Calculated properties

* F⁻-mediated splitting of Ge(OH)3-OGe(OH)3 (GeO2 model cluster) at its Ge–O bond under aqueous conditions, 1 M etchant, no further explicit water, associative path: r²SCAN-D4/SMD//B3LYP-D4 (remark: this method missed its lab check; the change with temperature is unreliable; the vibrations don't confirm a saddle; with so few waters the barrier may be far off) log10 of the Eyring rate constant per bond (s⁻¹) at 80 °C and 1 M etchant 4.2
* aqueous hydrolysis of the Si–P bond in the Si(OH)3–PH2 cluster model of P-doped Si, +3 explicit H2O, pure H2O, associative: LC-ωPBE-D3(BJ)/SMD//B3LYP-D4 (remark: this method missed its lab check; the change with temperature is unreliable) log10 of the Eyring rate constant per bond (s⁻¹) in pure water at 80 °C -2.8, log10 of the Eyring rate constant per bond (s⁻¹) in pure water at 160 °C -1.7
* Ti–O bond cleavage in Ti(OH)3-OTi(OH)3 (a cluster model of TiO2) by HF in aqueous solution, 1 M etchant, 3 more waters treated explicitly, bond from the metal to the incoming group forms first: LC-ωPBE-D3(BJ)/SMD//B3LYP-D4 (remark: this method missed its lab check; the change with temperature is unreliable; the metal has fewer neighbors than in many solids, so may react far more easily than its film; the metal may hold too few waters; ωB97M-V's barriers on metals are below measured ones; forms with a further bridge, which can be much lower, were left out) log10 of the Eyring rate constant per bond (s⁻¹) at 80 °C and 1 M etchant 7.3
* oxidation of the Si-H bond of SiH-H on an edge of an H-saturated ten-atom Si cage, a cluster model of the (100) silicon face, by H2O2 in aqueous HCl, 3 extra explicit H2O, preassociated etchant at 1 mol/L, concerted oxidation: LC-ωPBE-D3(BJ)/SMD//B3LYP-D4 (remark: this method missed its lab check; the change with temperature is unreliable) common logarithm of the transition-state theory (TST) rate per bond per second with 1 molar pre-associated etchant at 80 °C -12.4
* water-induced Ge–O bond scission in aqueous GeH(SiH3)2-OH (a molecular model of SiGe), +3 explicit H2O, pure H2O, associative: ωB97M-V/C-PCM//B3LYP-D4 (remark: this method missed its lab check; the change with temperature is unreliable) log10 of the Eyring rate constant per bond (s⁻¹) in pure water at 80 °C -4.3, log10 of the Eyring rate constant per bond (s⁻¹) in pure water at 160 °C -2.6
* Si–O bond cleavage in Si(OH)3-OSi(OH)2F (a cluster model of SiO2) by H3PO4 in aqueous solution, extra explicit waters: 3, etchant: 1 M, mechanism: associative: PBE0-D3(BJ)/SMD//B3LYP-D4 (remark: this method missed its lab check; the change with temperature is unreliable) log10 of the Eyring rate constant per bond (s⁻¹) at 80 °C and 1 M etchant 1.3, log10 of the Eyring rate constant per bond (s⁻¹) at 160 °C and 1 M etchant 1.2
* Si–H cleavage reaction of SiH2(OH)-H with HF2⁻ in water, extra explicit waters: 3, etchant: 1 M, mechanism: associative: LC-ωPBE-D3(BJ)/SMD//B3LYP-D4 (remark: this method missed its lab check; the change with temperature is unreliable) log10 of the Eyring rate constant per bond (s⁻¹) at 80 °C and 1 M etchant 2.5
* Si-N bond scission by aqueous H3PO4 in SiF3-NHSiF3 (a model cluster for Si3N4), extra explicit waters: 3, etchant: 1 M, mechanism: associative: ωB97M-V/C-PCM//B3LYP-D4 (remark: this method missed its lab check; the change with temperature is unreliable; ωB97M-V's Si-N barriers are far below those from measured etch rates) log10 of the Eyring rate constant per bond (s⁻¹) at 80 °C and 1 M etchant 5.4, log10 of the Eyring rate constant per bond (s⁻¹) at 160 °C and 1 M etchant 5.0
* the aqueous cleavage of the Si-N bond of Si(OH)3-NHSi(OH)3 (a cluster model of silicon nitride) by HF with H3PO4, 3 further explicit waters, etchant at 1 mol/L, its parts already together, associative path: ωB97M-V/C-PCM//B3LYP-D4 (remark: this method missed its lab check; the change with temperature is unreliable; rough, as its top isn't a saddle; ωB97M-V's Si-N barriers are far below those from measured etch rates) common logarithm of the transition-state theory (TST) rate per bond per second with 1 molar pre-associated etchant at 80 °C 5.3, common logarithm of the transition-state theory (TST) rate per bond per second with 1 molar pre-associated etchant at 160 °C 4.5
* W–O bond cleavage in WO2(OH)-OWO2OH (a cluster model of WO3) by H3PO4 in aqueous solution, 1 M etchant, 6 more waters treated explicitly, bond from the metal to the incoming group forms first: PBE0-D3(BJ)/SMD//B3LYP-D4 (remark: this method missed its lab check; the change with temperature is unreliable; the vibrations don't confirm a saddle; the metal has fewer neighbors than in many solids, so may react far more easily than its film; the metal may hold too few waters; ωB97M-V's barriers on metals are below measured ones; forms with a further bridge, which can be much lower, were left out) log10 of the Eyring rate constant per bond (s⁻¹) at 80 °C and 1 M etchant 7.2, log10 of the Eyring rate constant per bond (s⁻¹) at 160 °C and 1 M etchant 8.2
* the aqueous cleavage of the Ge-O bond of Ge(GeH3)(OH)2-OGeH3 (a cluster model of germanium's native oxide) by HF2⁻, 3 further explicit waters, etchant at 1 mol/L, associative path: ωB97M-V/C-PCM//B3LYP-D4 (remark: this method missed its lab check; the change with temperature is unreliable) log10 of the Eyring rate constant per bond (s⁻¹) at 80 °C and 1 M etchant 5.0
* Si–O bond cleavage in SiF3-OSiH3 (a cluster model of SiO2) by OH⁻ in aqueous solution, extra explicit waters: 2, etchant: 1 M, mechanism: associative: r²SCAN-D4/SMD//B3LYP-D4 (remark: this method missed its lab check; the change with temperature is unreliable) log10 of the Eyring rate constant per bond (s⁻¹) at 80 °C and 1 M etchant 3.7
* aqueous oxalic acid attack breaking the Ge-O bond of Ge(OH)3-OGe(OH)3 (GeO2 cluster model), extra explicit waters: 3, etchant: 1 M, mechanism: associative: PBE0-D3(BJ)/SMD//B3LYP-D4 (remark: this method missed its lab check; the change with temperature is unreliable) log10 of the Eyring rate constant per bond (s⁻¹) at 80 °C and 1 M etchant 3.5
* aqueous Si–Si hydrolysis of the silicon model cluster SiF3–SiH2F, +3 explicit H2O, pure H2O, associative: ωB97M-V/C-PCM//B3LYP-D4 (remark: this method missed its lab check; the change with temperature is unreliable) log10 of the Eyring rate constant per bond (s⁻¹) in pure water at 80 °C -2.2, log10 of the Eyring rate constant per bond (s⁻¹) in pure water at 160 °C -0.9
* the aqueous cleavage of the Si-O bond of SiH3-OH by water, 3 further explicit waters, in pure water, associative path: DLPNO-CCSD(T)/CBS//B3LYP-D4 plus ωB97M-V/SMD solvation (remark: this method missed its lab check; the change with temperature is unreliable) log10 of the Eyring rate constant per bond (s⁻¹) in pure water at 80 °C -4.4, log10 of the Eyring rate constant per bond (s⁻¹) in pure water at 160 °C -2.7
* Cd–Te bond cleavage in Cd(OH)(H2O)2-TeH (a cluster model of CdTe) by HCl in aqueous solution, pathway with the new ligand coordinating to the metal first, 3 additional explicit waters, preformed etchant complex at 1 mol/L: ωB97M-V/C-PCM//B3LYP-D4 (remark: this method missed its lab check; the change with temperature is unreliable; the metal has fewer neighbors than in many solids, so may react far more easily than its film; the metal may hold too few waters; ωB97M-V's barriers on metals are below measured ones) common logarithm of the transition-state theory (TST) rate per bond per second with 1 molar pre-associated etchant at 80 °C 3.7
* Ge–Se bond cleavage in GeH2(OH)-SeGeH3 (a cluster model of GeSe) by HBr in aqueous solution, direct reaction with 1 M pre-associated etchant without forming an adduct, 3 extra explicit solvent waters: LC-ωPBE-D3(BJ)/SMD//B3LYP-D4 (remark: this method missed its lab check; the change with temperature is unreliable; the vibrations don't confirm a saddle) common logarithm of the transition-state theory (TST) rate per bond per second with 1 molar pre-associated etchant at 80 °C 1.5
* Si–O bond cleavage in SiF3-OSiF3 (a cluster model of SiO2) by OH⁻ in aqueous solution, extra explicit waters: 3, etchant: 1 M, mechanism: associative: LC-ωPBE-D3(BJ)/SMD//B3LYP-D4 (remark: this method missed its lab check; the change with temperature is unreliable) log10 of the Eyring rate constant per bond (s⁻¹) at 80 °C and 1 M etchant 5.2
* the aqueous oxidation of the Si-H bond of Si(SiH3)3-H (a cluster model of silicon) by HOCl, 3 further explicit waters, etchant at 1 mol/L, one-step oxidation: r²SCAN-D4/SMD//B3LYP-D4 (remark: this method missed its lab check; another saddle is lower in this method; only the oxidant's O transfer was searched, and its Cl transfer may be much faster) log10 of the Eyring rate constant per bond (s⁻¹) at 25 °C and 1 M etchant -2.0
* reaction of the silicon oxynitride model cluster Si(OH)3-OSi(NH2)3 with HF and H3O⁺ in water to break the Si–O bond, reactants plus 3 explicit H2O, preformed etchant complex conc. 1 M, associative mechanism: r²SCAN-D4/SMD//B3LYP-D4 (remark: this method missed its lab check; the change with temperature is unreliable) common logarithm of the transition-state theory (TST) rate per bond per second with 1 molar pre-associated etchant at 80 °C 7.7
* aqueous-phase hydrolysis of the Ge-O linkage by H3O⁺ in the GeH(SiH3)2-OH cluster representing SiGe, extra explicit waters: 3, etchant: 1 M, mechanism: associative: ωB97M-V/C-PCM//B3LYP-D4 (remark: this method missed its lab check; the change with temperature is unreliable) log10 of the Eyring rate constant per bond (s⁻¹) at 80 °C and 1 M etchant 8.4, log10 of the Eyring rate constant per bond (s⁻¹) at 160 °C and 1 M etchant 7.5
* N(CH3)4⁺-assisted Si–Ge cleavage by aqueous OH⁻ in the SiH(GeH3)(OH)-GeH3 model of SiGe, reactants plus 3 explicit H2O, preformed etchant complex conc. 1 M, associative mechanism: LC-ωPBE-D3(BJ)/SMD//B3LYP-D4 (remark: this method missed its lab check; the change with temperature is unreliable; ωB97M-V's barriers for Ge and SiGe are far above those from measured etch rates) common logarithm of the transition-state theory (TST) rate per bond per second with 1 molar pre-associated etchant at 80 °C 3.1
* the aqueous cleavage of the Si-Cl bond of Si(SiH3)3-Cl (a cluster model of silicon after a halogen's etch) by water, 6 further explicit waters, in pure water, direct path with no adduct: ωB97M-V/C-PCM//B3LYP-D4 (remark: this method missed its lab check; the change with temperature is unreliable) log10 of the Eyring rate constant per bond (s⁻¹) in pure water at 80 °C 5.4, log10 of the Eyring rate constant per bond (s⁻¹) in pure water at 160 °C 5.2
* HF-containing peracetic acid (aq) oxidation of the Ge-Si bond of GeH2(OH)-SiH3 (SiGe cluster model), +3 explicit H2O, [preassociated etchant] = 1 M, stepwise oxidation: ωB97M-V/C-PCM//B3LYP-D4 (remark: this method missed its lab check; the change with temperature is unreliable; ωB97M-V's barriers for Ge and SiGe are far above those from measured etch rates) common logarithm of the transition-state theory (TST) rate per bond per second with 1 molar pre-associated etchant at 80 °C -3.1
* Ge-Ge bond-breaking attack of HF2⁻(aq) on the GeH2(GeH3)-GeH3 cluster model of germanium, direct mechanism with no adduct intermediate, 6 additional explicit waters, etchant concentration 1 mol/L: ωB97M-V/C-PCM//B3LYP-D4 (remark: this method missed its lab check; the change with temperature is unreliable; rough, as its top isn't a saddle; ωB97M-V's barriers for Ge and SiGe are far above those from measured etch rates) log10 of the Eyring rate constant per bond (s⁻¹) at 80 °C and 1 M etchant -13.4
* Ge-Ge bond-breaking attack of HF2⁻(aq) on the Ge(OH)2F-GeH3 cluster model of germanium, extra explicit waters: 3, etchant: 1 M, mechanism: associative: ωB97M-V/C-PCM//B3LYP-D4 (remark: this method missed its lab check; the change with temperature is unreliable; B3LYP-D4 and ωB97M-V disagree, so the saddle may be misplaced; ωB97M-V's barriers for Ge and SiGe are far above those from measured etch rates) log10 of the Eyring rate constant per bond (s⁻¹) at 80 °C and 1 M etchant -6.8
* Si nitride Si-N bond cleavage by H2PO4⁻ (Si(NHSiH3)(OH)2-NHSiH3 cluster, aqueous phase), extra explicit waters: 3, etchant: 1 M, mechanism: associative: PBE0-D3(BJ)/SMD//B3LYP-D4 (remark: this method missed its lab check; the change with temperature is unreliable; ωB97M-V's Si-N barriers are far below those from measured etch rates) log10 of the Eyring rate constant per bond (s⁻¹) at 80 °C and 1 M etchant 3.0, log10 of the Eyring rate constant per bond (s⁻¹) at 160 °C and 1 M etchant 2.8
* SiH(OH)2-H + HO2⁻ reaction (Si–H oxidation in water), 1 M etchant, +3 explicit H2O, multi-step oxidation: DLPNO-CCSD(T)/CBS//B3LYP-D4 plus ωB97M-V/SMD solvation (remark: this method missed its lab check; the change with temperature is unreliable) log10 of the Eyring rate constant per bond (s⁻¹) at 80 °C and 1 M etchant 5.1
* aqueous cleavage of the Zn-O bond of Zn(OH)(H2O)2-OSn(OH)3 (a cluster model of an oxide of In, Ga, Zn or Sn, such as IGZO or ITO) by H2O2 (keeping its O-O bond), 1 M etchant, 3 more waters treated explicitly, bond from the metal to the incoming group forms first: PBE0-D3(BJ)/SMD//B3LYP-D4 (remark: this method missed its lab check; the change with temperature is unreliable; the metal has fewer neighbors than in many solids, so may react far more easily than its film; the metal may hold too few waters; ωB97M-V's barriers on metals are below measured ones; forms with a further bridge, which can be much lower, were left out) log10 of the Eyring rate constant per bond (s⁻¹) at 80 °C and 1 M etchant 6.4
* the aqueous cleavage of the Al-N bond of Al(OH)2(H2O)-NH2 (a cluster model of AlN) by HCl, 3 further explicit waters, etchant at 1 mol/L, its parts already together, a path on which the metal first binds the new group: ωB97M-V/C-PCM//B3LYP-D4 (remark: this method missed its lab check; the change with temperature is unreliable; the metal has fewer neighbors than in many solids, so may react far more easily than its film; the metal may hold too few waters; ωB97M-V's barriers on metals are below measured ones) common logarithm of the transition-state theory (TST) rate per bond per second with 1 molar pre-associated etchant at 80 °C 7.1
* Si–O scission (cluster: Si(CH3)2(OH)-OSi(OH)3, model for: low-k SiCOH, etchant: aq. HF with H3O⁺), direct reaction with 1 M pre-associated etchant without forming an adduct, 3 extra explicit solvent waters: ωB97M-V/SMD//B3LYP-D4 (remark: this method missed its lab check) common logarithm of the transition-state theory (TST) rate per bond per second with 1 molar pre-associated etchant at 25 °C 0.3
* Cd–Se bond cleavage in Cd(OH)(H2O)2-SeH (a cluster model of CdSe) by HBr in aqueous solution, pathway with the new ligand coordinating to the metal first, 3 additional explicit waters, preformed etchant complex at 1 mol/L: ωB97M-V/C-PCM//B3LYP-D4 (remark: this method missed its lab check; the change with temperature is unreliable; the metal has fewer neighbors than in many solids, so may react far more easily than its film; the metal may hold too few waters; ωB97M-V's barriers on metals are below measured ones) common logarithm of the transition-state theory (TST) rate per bond per second with 1 molar pre-associated etchant at 80 °C 5.3